crystal & symmetry & system & functional & remark & result & measured \\
\hline
RbMgBiCl$_6$ & P312 & neutral interstitial Ar atom ($\mathrm{Ar_{i}}$), 27-site supercell & DFT-HSE06 & - & theoretical largest spacing between adjacent energy levels near the Fermi level 4.766 eV; theoretical occupied-unoccupied gap 4.766 eV & - \\
gamma-GaSe & R3m & Ca substituting for Ga (site 1 of 2), 1 in 14 & r²SCAN+rVV10 & - & energy of substitution -0.92 eV & - \\
(010) SrAgAl$_2$Si surface & Imm2 & 8.8 Å slab & vdW-DF-C09 & - & near-Fermi-level density of states (DOS, window half-width ≈ 0.2 eV) 0.342 states/eV per atom & - \\
Sn$_2$TeSe & P4/mmm & - & SevenNet-l3i5 (machine-learned potential) & - & atomic volume 30.3 Å³ per atom & - \\
ScCo2Sn & P4/mmm & - & DFT-PBEsol & - & magnetic moment per atom 0.20 Bohr magnetons per atom & ScCo2Sn (Fm-3m): saturation moment per atom 0.255 μB (at 4.2 or 5 K) \\
NbMoSe$_2$Te$_2$ & P$\bar{6}$m2 & Br-for-Te substitution (BrTe), 1 of 8 replaced & SCAN & doubtful: the cells may differ in a second way, such as a distortion that only some of them made, so their differences needn't come from the stated change & near-Fermi-level density of states (DOS, window half-width ≈ 0.4 eV) 0.351 states/eV per atom & - \\
(110) Sc$_8$C$_2$N$_3$ surface & C2/m & 11.0 Å slab & DFT-HSE06 & - & theoretical E$_g$ 0.00 eV & - \\
U$_2$Co$_3$Si & P6$_3$/mmc & Ni-for-Co substitution (NiCo), 16.7% Ni substitution & DFT-PBEsol & doubtful & cell spin magnetic moment 0.000 μ_B; largest single-site spin moment (m$_{max}$) 0.000 μ_B & - \\
(010) CsLiPbSe$_2$ surface & C2/m & 9.0 Å slab & r²SCAN+rVV10 & - & ionization potential (IP) 3.71 eV & - \\
TaPtSi & Pnma & - & AM05 & doubtful: it includes the strain energy of another functional's geometry & ΔH$_f$ -0.80 eV/atom & - \\
Na$_2$O & P4$_2$/mnm & - & evGW@r²SCAN & - & theoretical E$_g$ 3.16 eV & - \\
ScTiCo$_4$Ga$_6$ & Amm2 & - & DFT-r2SCAN & - & volumetric mass density 7.303 g/cm^3; mean nearest-neighbour (NN) spacing 2.418 Å; cell parameter a 5.185 Å; unit-cell parameter b 8.430 Å; c-axis lattice parameter 7.770 Å; average bond length from Sc to its 15 closest atoms 2.965 Å & - \\